Computed values

IrCu2O5 (space group No. 15) was studied in r2SCAN meta-GGA, where its Fermi-level density of states g(EF) in the presence of SOC equals 0.47 per eV per atom and its cohesive energy with SOC equals 4.26 eV/atom.

Within r²SCAN+rVV10, BiPtNi (space group No. 164) is found to have a Fermi-level density of states g(EF) in the presence of SOC of 0.66 per eV per atom.

AmPd2Pt3 (space group P6/mmm) was studied in r2SCAN meta-GGA, where its Fermi-level density of states g(EF) in the presence of SOC equals 1.37 per eV per atom.

NiTiTe2 (space group Pmna) was studied in r²SCAN+rVV10, where its Fermi-level density of states g(EF) in the presence of SOC equals 0.23 per eV per atom.

Within r2SCAN meta-GGA, Ta6S (space group C2/c) is found to have a Fermi-level density of states g(EF) in the presence of SOC of 0.54 per eV per atom and a cohesive energy with SOC of 7.19 eV/atom.

Within r²SCAN+rVV10, IrTiSe4 (space group No. 12) is found to have a Fermi-level density of states g(EF) in the presence of SOC of 0.46 per eV per atom.

Within r2SCAN meta-GGA, Sc5HfN5 (space group C2/m) is found to have a Fermi-level density of states g(EF) in the presence of SOC of 0.28 per eV per atom and a cohesive energy with SOC of 6.52 eV/atom.

Ir6Zr2B (space group No. 225) was studied in r2SCAN meta-GGA, where its Fermi-level density of states g(EF) in the presence of SOC equals 0.36 per eV per atom and its cohesive energy with SOC equals 7.05 eV/atom.

PdTeSe4 (space group No. 12) was studied in r²SCAN+rVV10, where its Fermi-level density of states g(EF) in the presence of SOC equals 0.21 per eV per atom.

Within r2SCAN meta-GGA, TaMgN2 (space group No. 141) is found to have a Fermi-level density of states g(EF) in the presence of SOC of 0.20 per eV per atom and a cohesive energy with SOC of 5.99 eV/atom.

Pt2SbTe2 (space group No. 194) was studied in r²SCAN+rVV10, where its Fermi-level density of states g(EF) in the presence of SOC equals 0.34 per eV per atom.

Within r2SCAN meta-GGA, NbHf5C6 (space group No. 12) is found to have a Fermi-level density of states g(EF) in the presence of SOC of 0.17 per eV per atom and a cohesive energy with SOC of 7.87 eV/atom.

Ti4CTe5 (space group No. 12) was studied in r²SCAN+rVV10, where its Fermi-level density of states g(EF) in the presence of SOC equals 0.51 per eV per atom.

Within r2SCAN meta-GGA, MoBiO4 (space group No. 63) is found to have a Fermi-level density of states g(EF) in the presence of SOC of 0.20 per eV per atom.

Within r2SCAN meta-GGA, Hf3Al3C5 (space group P63/mmc) is found to have a Fermi-level density of states g(EF) in the presence of SOC of 0.08 per eV per atom and a cohesive energy with SOC of 6.80 eV/atom.

CdPt5As (space group No. 123) was studied in r2SCAN meta-GGA, where its Fermi-level density of states g(EF) in the presence of SOC equals 0.43 per eV per atom.

Co12Hf2P7 (space group No. 174) was studied in r2SCAN meta-GGA, where its Fermi-level density of states g(EF) in the presence of SOC equals 0.29 per eV per atom and its cohesive energy with SOC equals 5.05 eV/atom.

Within r²SCAN+rVV10, PdNiTe2 (space group No. 71) is found to have a Fermi-level density of states g(EF) in the presence of SOC of 0.40 per eV per atom.

Within r2SCAN meta-GGA, VSnO2 (space group No. 166) is found to have a Fermi-level density of states g(EF) in the presence of SOC of 0.23 per eV per atom.

1T-TiTe2 was studied in r²SCAN+rVV10, where its Fermi-level density of states g(EF) in the presence of SOC equals 0.44 per eV per atom.